First-principles data

With r2SCANh, we obtain for the bismuth molybdenum oxide Bi₁₄MoO₂₄ [P1] a calculated electronic band gap of 3.87 eV.
Calculations on Ag₂ZnSiTe₄ [I4̄] with r2SCAN+rVV10 yield a density of 5.80 g/cm^3, a decomposition energy ΔEd (compound minus competing phases) of 1 meV per atom and an E_coh per atom of 3.05 eV/atom.